Calculated properties

W2MoVTe8 (P3m1, No. 156) | PBEsol+SOC | largest spin moment on one atom: 0.888 μB | largest orbital moment on one atom, in size: 0.008 μB